formula, space group, theory, shortest center-to-vertex distance in the Al coordination polyhedron [angstrom], distance from aluminum to the furthest atom in its first coordination sphere [angstrom]
scandium orthoaluminate (ScAlO₃), C2/c, r²SCAN, 1.869, 1.891